DFT results

At the PBE level, rhombohedral ordered PbTe0.5S0.5 (R-3m) (ε_[11-20] = +2%, uniaxial) shows a V/N of 31.6 Å^3/atom. According to MACE-MPA-0 (machine-learned potential), L10 GaTi (P4/mmm) (ε_[001] = +1.2%, uniaxial) has a V/N of 15.8 Å^3/atom.